Simulation summary

Formula	Symmetry	System	Method	Remark	Result
rutile titania	P42/mnm, no. 136	substitutional Os on the Ti site (OsTi), total spin moment of 3 μB in the +1 charge state and 2 μB in the 0 charge state	HISS	depends on the cell's size; such values missed their lab check	vertical emission energy for radiative electron capture at charge state +1 0.47 eV; vertical absorption energy for exciting an electron from the defect at charge 0 to the conduction band 2.35 eV
gas-phase formation of Al(CH3)BrCl and CH4 from Al(CH3)2Cl and HBr by protonolysis	-	-	CCSD(T)//ωB97X-D3(BJ)	-	heat of reaction ΔH at 298 K -157.2 kJ/mol
triclinic ordered GeSe0.25S0.75	P-1, no. 2	substitutional Sc on the Ge site (ScGe), ordered alloy, Wyckoff position 2i, coordinated by 3 S at an average distance of 2.44 Å	r²SCAN+rVV10 with HSE06 band edges + a hydrogenic model with r²SCAN's band mass	less sure for a partly filled d or f shell; this method missed its lab check	(+/0) charge transition level above the VBM 1.59 eV; (+/0) charge transition level below the CBM 0.03 eV
slab model of the orthorhombic Pca21 HfO2 (100) surface (free-standing, 6 cation layers)	-	c-axis polarization, clean 1×2 cell, 2 substitutional Nd on Hf and 1 O vacancy per 51 Å² cell, dopants at mid-thickness	PBEsol on r²SCAN+rVV10 geometries	not checked against measurements; the doped film is only metastable; includes a rearrangement of a face	Nd doping energy relative to hexagonal Nd2O3 as reactant and monoclinic HfO2 as product 0.787 eV per Nd; abs. change in face-to-face E_vac offset (doped vs. undoped) 0.70 eV
O vacancy near the interface of amorphous Al2O3 on one-layer MoS2	-	d = 5.3 Å from interface 2 into a-Al2O3, local coordination 3 × Al	HISS	one site in one model; one charge is only metastable; a nearby site is lower; a lower state of another sort isn't counted; not converged with the cell's size; a lower structure may be missing; the same calculation in HSE06 missed its lab check	E_t − E_V (+2/+1, ML MoS2) 3.72 eV; E_t − E_V (+2/0, ML MoS2) 3.06 eV
wurtzite AlN	P63mc	Mo on Al's site, net spin 0 μB at charge +3 and 1 μB at charge +2	HSE	-	(3+/2+) charge transition level above the VBM 1.00 eV; (3+/2+) charge transition level below the CBM 4.59 eV
bare CoSi2(111), ending in a Si-Co-Si trilayer	-	Ta atom (bonded to 5 F, and to Co and Si of the surface) of intact adsorbed TaF5, coverage 0.91 per nm²	PBEsol ΔSCF on r²SCAN+rVV10 geometries	its lab check passed, but had no case like this; partly dissociated, with a bond stretched by over 18%; its calibration, in a metal, may not carry over; less sure for a transition metal in a compound	binding energy of the Ta 4f7/2 photoemission line (zero at the Fermi level, calibrated using one measured line) 25.23 eV
SiH3N(CH3)2(ads) → N(CH3)2(ads) + SiH3(ads) on Mo3Si(110) (Si termination, Mo precoverage 17.7 nm⁻²)	-	slab area 1.35 × 10⁻¹⁴ cm² per cell	r²SCAN+rVV10//rev-vdW-DF2	the same calculation in rev-vdW-DF2 missed its lab check on clean surfaces' barriers; further bonds break past the saddle	transition-state level on the energy profile, with the gas-phase reactant as zero -3.72 eV; change in apparent activation energy relative to the clean surface, both measured from the gas phase -2.92 eV
a shorted capacitor of polar (Pca21) Hf0.5Zr0.5O2 (001) between O-ended RuO2(100) electrodes	-	8 cation planes thick, ordered alloy, rutile RuO2 strained to fit the film, abrupt single-domain model, polarization counted from cubic fluorite, with 1/2 O added and 1/2 H added for each outermost cation at its top interface, polarized toward the top interface	LDA on r²SCAN+rVV10 geometries	not checked against measurements; an energy is sensitive to spin; the reference film became distorted at an interface; includes any change in the interface's reconstruction	ΔE (stoichiometric to hydroxylated interface, O2 and H2 references, 0 K, uncorrected) -2.76 eV per OH added
a-InGaZnO (In:Ga:Zn = 2:3:1)	-	In atom (bonded to 5 O; to 6 O without the defect; 2.54 Å from the defect) at an O vacancy (charge +2; the missing O was bonded to 3 In and 1 Ga; nearest metals In at 2.4 Å, In at 2.4 Å, In at 2.5 Å, Ga at 2.6 Å and Ga at 2.6 Å)	r²SCAN	such values missed their lab check, which had only other elements; a learned potential made the glass; includes a lasting rearrangement of the glass	C_Q (e²qQ/h) of ¹¹⁵In 232 MHz; asymmetry parameter η of the electric field gradient tensor 0.64
NO(ads) on Rh(100)	-	-	r²SCAN+rVV10//rev-vdW-DF2	the same calculation in rev-vdW-DF2 missed its lab check	binding energy to the surface (negative if bound) -2.83 eV; energy of formation from NH3(g), H2O(g) and H2(g) 1.63 eV
amorphous indium-zinc oxide (1:3 In:Zn)	-	Zn atom (bonded to 5 O; 2.46 Å from the defect) at interstitial H (charge -1; as a hydroxyl; nearest metals Zn at 2.3 Å, Zn at 2.4 Å, Zn at 2.5 Å, Zn at 2.5 Å and Zn at 2.5 Å)	r²SCAN	such values missed their lab check; a learned potential made the glass; it may ionize in a larger cell; metals trap two of the electrons, and in HSE06 such forms are almost never as stable as charge +1	nuclear quadrupole coupling constant C_Q of ⁶⁷Zn 13.1 MHz; asymmetry parameter η of the electric field gradient tensor 0.15
orthorhombic iridium monosilicide	Pnma, no. 62	W solute, chemical potentials bounded by the elemental phases or spontaneous vacancy formation, competing compounds not considered	r²SCAN	not checked against measurements	equilibrium interstitial diffusion activation energy Q in the Ir-rich limit, measured from its lowest-energy site 4.04 eV; equilibrium interstitial diffusion activation energy Q in the Si-rich limit, measured from its lowest-energy site 4.70 eV
clean Pt(111) surface	-	C atom (in C2H5Al; bonded to 2 H, C and Al) of reacted AlEt3 (split into C2H5Al (on Pt) and 2 × C2H5 (on Pt)), θ = 0.94 nm⁻²	r²SCAN+rVV10	other products may be lower	carbon–hydrogen bond length 1.09 Å; r(C-C) 1.54 Å; carbon–aluminum bond length 1.96 Å; vertical offset Δz from the highest non-H atom of the pre-adsorption surface 3.8 Å
HfO2	Pca21	In on Hf's site, charge 0, spin 1/2, about C1 symmetry, nucleus: O with 2 Hf at 2.04 to 2.14 Å, 1 O at 2.32 Å and 1 In at 2.47 Å, with the most spin	PBEsol on HSE06 geometries	a lower, rearranged state exists; the electron may be partly the host's own	isotropic hyperfine parameter a for ¹⁷O -23.0 MHz; anisotropic part b of the ¹⁷O hyperfine interaction (A∥ = a_iso + 2b) -65.1 MHz; ¹⁷O nuclear quadrupole coupling e²Qq/h -7.11 MHz; net unpaired spin inside the atomic Voronoi polyhedron 0.423 electrons
gaseous CrO2(OiPr)2	-	name: diisopropoxodioxochromium	ωB97M-V//ωB97X-D3(BJ)	-	O 2p character of the vertically ionized orbital 77 %; C 2p character of the vertically ionized orbital 15 %; H 1s character of the vertically ionized orbital 6 %; r_rms of the orbital vacated on vertical ionisation 2.1 Å
heavily Se-doped In2O3 (Ia-3) with 1.04% substitution on the O sublattice (4.8×10²⁰ cm⁻³)	-	regularly spaced neutral dopants, constrained to the pristine r2SCAN cell, no SO coupling	TASK on r²SCAN geometries	not checked against measurements	calculated mean energy of the lowest dopant-induced gap band relative to the valence-band maximum 0.20 eV; calculated bottom of the lowest impurity band in the gap, above the valence band edge 0.19 eV; calculated upper edge of the lowest in-gap impurity band above the VBM 0.22 eV; lowest gap impurity band occupation 100 %; localization on Se of the lowest impurity band in the gap 26 %; share of the lowest impurity band in the gap residing on Se's neighboring atoms 7 %
zincblende gallium(III) arsenide	-	substitutional Ag on the Ga site (AgGa), total spin moment of 1 μB in the -1 charge state and 0 μB in the -2 charge state	DD-r²SCAN	such barriers missed their lab check, and real ones can be far lower	classical electron capture barrier at charge -1 from the configuration coordinate diagram 0.82 eV; electron capture barrier from Marcus theory (initial charge state -1) 1.02 eV; E_b (Marcus), hole capture, q = -2 0.68 eV
ZrB2	P6/mmm	Rh migration by the vacancy mechanism, on Zr's site, paired with a vacancy of Zr, rich limits set by the pure elements or spontaneous vacancies, ignoring other compounds	optB86b-vdW on r²SCAN geometries	the same calculation in r2SCAN missed its lab check; may not be converged with the cell's size; diffusion in real samples may be far faster	activation energy for diffusion including vacancy formation in the zirconium-rich limit 9.59 eV; activation energy for diffusion including vacancy formation in the boron-rich limit 6.43 eV
α-cristobalite SiO2(101) with a single-silanol density of 4.9 nm⁻²	-	band of the O-H stretch of OH bonded to Si (2 modes per cell) at the reacting site before the step O-SiMe3* + AlCl3 → O-AlCl2* + SiMe3Cl (earlier: SiMe3(NMe2) binds at O-H and loses NMe2 as HNMe2), computational cell 1.6 nm² in area	GGA-PBEsol	not checked against measurements	surface-normal component of the infrared intensity per cell 32 km/mol
(Si, Ce):Hf0.5Zr0.5O2, antipolar orthorhombic Pbca, Si/(all cations) = 3.12%, Ce/(all cations) = 3.12%	-	relaxed lattice parameters and positions (zero stress), one Hf15Zr15SiCeO64 SQS, no configurational averaging	r²SCAN+rVV10	not checked against measurements	shortest lattice parameter of the pseudocubic cell 5.015 Å; intermediate axis length of the pseudocubic unit cell 5.078 Å; largest pseudocubic lattice parameter 5.232 Å
formation of [Ce(C3H6NO3)(H2O)6]²⁺ and 2 H2O from [Ce(H2O)8]³⁺ and C3H6NO3⁻ in aqueous solution	-	ligand, in any protonation state: L-serinate	LC-ωPBE-D3(BJ)/SMD//B3LYP-D4 with no outer waters	the same calculation in ωB97M-V/SMD missed its lab check; the method's mean absolute error on like measurements is 10.4 log units	log₁₀ K_bind (25 °C) 11.5
3C-elemental silver	-	Mo-vacancy pair (MoAg–VAg), at the lowest point of the migration energy curve	GGA-PBEsol	a rival form or path lies close; this method missed its lab check	relaxation volume -5.1 Å^3
bilayer of GaSe-type Ga2SSe (S-Ga-Ga-Se from the bottom) on H-MoTe2 sliding from AbA BaaB to AbA CbbC stacking	-	stacking listed bottom to top, anions in uppercase, layers strained to a common in-plane lattice constant	r²SCAN+rVV10	not checked against measurements	lattice constant 3.600 Å; biaxial strain of the H-MoTe2 layer 1.8 %; biaxial strain of the GaSe-type Ga2SSe (S-Ga-Ga-Se from the bottom) layer -1.76 %; magnitude of the electrostatic potential step across a lone GaSe-type Ga2SSe layer on this lattice 0.215 V; change in the electrostatic potential jump, upper minus lower vacuum 11.8 mV; switchable 2D polarization (half the absolute change in out-of-plane dipole moment per unit area) 0.052 pC/m